DFT results

formula, space group, case, functional, remark, result
Ta2N, "P-31m, no. 162", "dissolved Zr, chemical-potential range limited by precipitation of the pure elements or by vacancies forming spontaneously, without other compounds as competing phases", optB86b-vdW on r²SCAN geometries, the same calculation in r2SCAN missed its lab check, "activation energy for Ta-vacancy-mediated diffusion at equilibrium under Ta-rich conditions, referenced to the most stable site 6.18 eV; activation energy for Ta-vacancy-mediated diffusion at equilibrium under N-rich conditions, referenced to the most stable site 4.63 eV"
TaSi2, P6222, "dissolved Zr, rich limits set by the pure elements or spontaneous vacancies, ignoring other compounds", PBEsol on r²SCAN geometries, the same calculation in r2SCAN missed its lab check; this route is in doubt, "activation energy for Ta-vacancy-mediated diffusion at equilibrium under Ta-rich conditions, referenced to the most stable site 8.84 eV; activation energy for Ta-vacancy-mediated diffusion at equilibrium under Si-rich conditions, referenced to the most stable site 7.10 eV"